Simulation summary

formula, space group, system, functional, result
NiAs-type SnAu, -, -, HSE06 hybrid DFT, lowest optical phonon at the zone centre (negative if imaginary) 50.15 cm⁻¹
B1 MgSe, -, "-3% [111] uniaxial strain, lateral dimensions fixed", GGA-PBEsol, lowest optical phonon at the zone centre (negative if imaginary) 208.2 cm⁻¹
Al3GaN3P, P3m1, -, r2SCAN+rVV10, lowest optical phonon at the zone centre (negative if imaginary) 51.91 cm⁻¹
dhcp Pd, -, -, HSE06 hybrid DFT, lowest optical phonon at the zone centre (negative if imaginary) 16.51 cm⁻¹
ScAg4Al, F-43m, -, HSE06 hybrid DFT, lowest optical phonon at the zone centre (negative if imaginary) -43.91 cm⁻¹
RbF2 (rubidium fluoride), I4/mmm, +3% [100] uniaxial strain, AM05, lowest optical phonon at the zone centre (negative if imaginary) 67.72 cm⁻¹
Nb2W5 intermetallic, R-3m, under biaxial strain of +1% in the (0001) plane, GGA-PBEsol, lowest optical phonon at the zone centre (negative if imaginary) 139.9 cm⁻¹
Ir2CaSiGe, I4mm, under biaxial strain of +1% in the (100) plane, PET-OMat-S (machine-learned potential), lowest optical phonon at the zone centre (negative if imaginary) 114.8 cm⁻¹
AgPdCuSn, I-4m2, -, HSE06 hybrid DFT, lowest optical phonon at the zone centre (negative if imaginary) 75.86 cm⁻¹
GeSbSe3, R-3, "+1% [1-100] uniaxial strain, lateral dimensions fixed", PET-OMat-S+D3(BJ) (machine-learned potential), lowest optical phonon at the zone centre (negative if imaginary) 34.93 cm⁻¹
Au3In, Pmmn, +0.75% biaxial strain in the (001) plane, GGA-PBEsol, lowest optical phonon at the zone centre (negative if imaginary) 47.61 cm⁻¹
GaP (gallium phosphide), I4mm, -, GGA-PBEsol, lowest optical phonon at the zone centre (negative if imaginary) 219.1 cm⁻¹
ZrTiLiIn intermetallic, P4mm, -, GGA-PBEsol, lowest optical phonon at the zone centre (negative if imaginary) 133.1 cm⁻¹
Co4Al3Ge (cobalt aluminum germanide), P4/mmm, under biaxial strain of -3% in the (001) plane, MACE-MPA-0 (machine-learned potential), lowest optical phonon at the zone centre (negative if imaginary) 112.9 cm⁻¹
ordered AlP0.4As0.2Sb0.4, R3m, -, GGA-PBEsol, lowest optical phonon at the zone centre (negative if imaginary) 39.88 cm⁻¹
CsRbMg3SiAs4, P2, +1.5% shear strain between [010] and [100], r2SCAN meta-GGA, lowest optical phonon at the zone centre (negative if imaginary) 42.07 cm⁻¹; mean electronic relative permittivity 6.262; long-wavelength refractive index (mean over directions) 2.502